Simulation summary

Task: estimate the r2SCAN meta-GGA result for a regular Si-Si bond with added 2 H near the interface of SiO2 on Si(001) (model 2) (1.9 Å into the Si from interface 1) (remark: one site in one model; the defect moves or rebonds away from this site; not checked against measurements).
Answer: binding energy (positive if bound) relative to 2 separate atoms of interstitial H 7.0 Å into the Si (Fermi level at the VBM of Si) 2.16 eV, binding energy (positive if bound) relative to 2 separate atoms of interstitial H 7.0 Å into the Si (Fermi level at mid-gap of Si) 2.92 eV and binding energy (positive if bound) relative to 2 separate atoms of interstitial H 7.0 Å into the Si (Fermi level at the CBM of Si) 2.82 eV